B$_{5}$PAsSb$_{3}$ [Imm2, no. 44], at 1 GPa by PET-OMAD-S (machine-learned potential) -> mean atomic volume 15 A^3/atom